Simulation summary

Task: estimate the r2SCAN+rVV10 result for CuSe2Br6 (P-1).
Answer: NN Se–Br separation 2.33 Å and NN Cu–Br separation 2.40 Å

Q: What does r2SCAN give for AuCd2HgO4 (C2/m)?
A: The NN Au–O separation is 1.94 Å, the NN Hg–O separation is 1.98 Å and the NN Cd–O separation is 2.27 Å.